DFT results

Task: estimate the r²SCAN result for TaV3C (Pnma).
Answer: density 9.48 g/cm³, energy above the lowest-energy combination of other phases 37 meV atom⁻¹, E_coh per atom 6.26 eV atom⁻¹ and total DOS at the Fermi energy 0.55 per eV per atom

Task: estimate the r²SCAN result for V4AlSnC2 (P-6m2).
Answer: density 6.16 g/cm³, energy above the lowest-energy combination of other phases 54 meV atom⁻¹, E_coh per atom 5.53 eV atom⁻¹ and total DOS at the Fermi energy 0.52 per eV per atom

Task: estimate the r²SCAN result for Dy₃Pt₇Ge₄ (No. 12).
Answer: density 14.39 g/cm³, energy above the lowest-energy combination of other phases 6 meV atom⁻¹ and total DOS at the Fermi energy 0.39 per eV per atom

Q: What does r²SCAN give for Cu₂ZnSnTe₃Se (No. 8)?
A: The density is 5.90 g/cm³ and the E_coh per atom is 3.04 eV atom⁻¹.

Q: What does r²SCAN give for RuAuBe₂ (No. 123)?
A: The density is 11.25 g/cm³, the energy above the lowest-energy combination of other phases is 75 meV atom⁻¹, the E_coh per atom is 4.58 eV atom⁻¹ and the total DOS at the Fermi energy is 0.43 per eV per atom.

Q: What does r²SCAN give for Ba2Ti3O8 (C2/m)?
A: The density is 4.83 g/cm³, the energy above the lowest-energy combination of other phases is 76 meV atom⁻¹ and the E_coh per atom is 6.45 eV atom⁻¹.
Experiment gives Ba2Ti3O8 (phase not stated) a density of 5.91 g/cm³.

Q: What does r²SCAN give for lithium lead iodide (LiPbI₃) (No. 11)?
A: The density is 4.86 g/cm³, the energy above the lowest-energy combination of other phases is 17 meV atom⁻¹ and the E_coh per atom is 2.63 eV atom⁻¹.

Q: What does r²SCAN give for CuPtO₂ (No. 53)?
A: The density is 10.24 g/cm³, the energy above the lowest-energy combination of other phases is -33 meV atom⁻¹ and the E_coh per atom is 4.49 eV atom⁻¹.

Q: What does r2SCAN+U give for GaCrO₃ (No. 148)?
A: The density is 5.81 g/cm³ and the energy above the lowest-energy combination of other phases is 13 meV atom⁻¹.

Task: estimate the r2SCAN+rVV10 result for Pd2SbPo (P-6m2).
Answer: density 10.32 g/cm³, E_coh per atom 3.88 eV atom⁻¹ and total DOS at the Fermi energy 0.46 per eV per atom

Task: estimate the r²SCAN result for Cs₂TiW₃O₁₂ (No. 166).
Answer: density 6.48 g/cm³, energy above the lowest-energy combination of other phases -9 meV atom⁻¹ and E_coh per atom 6.12 eV atom⁻¹

Q: What does r²SCAN give for MnCo₂Ni₈ (No. 12)?
A: The density is 8.97 g/cm³, the energy above the lowest-energy combination of other phases is 24 meV atom⁻¹, the E_coh per atom is 4.60 eV atom⁻¹ and the total DOS at the Fermi energy is 0.78 per eV per atom.